Calculated properties

Q: What does r²SCAN0 give for HfSiO4 in F-43m?
A: The theoretical bandgap energy is 7.43 eV.
Experimentally, HfSiO4 (amorphous) has a band gap of 6.0 eV.